crystal; space group; case; theory; remark; result; experimental value
ZnGeN2; R3m; (11-20) surface, 4.8 Å film; DFT (PBE); doubtful: it includes the strain energy of another functional's geometry; surface energy γ 1.25 J m⁻²; -
low quartz (SiO2); -; (0001) facet, slab thickness = 9.1 Å; DFT-LDA; -; IP 8.62 eV; SiO2 (amorphous): ionisation energy = 9.4 eV